First-principles data

hexagonal La2O3 (P-3m1)
functional: BEEF-vdW
calculated smallest direct gap: 3.99 eV
lab value: La2O3 (C-form, Ia-3): optical gap = 5.6 eV (film, onset of strong absorption, UV absorption edge)

potassium dicyanamide (KC₂N₃) (Cm)
functional: r2SCAN
calculated smallest direct gap: 3.29 eV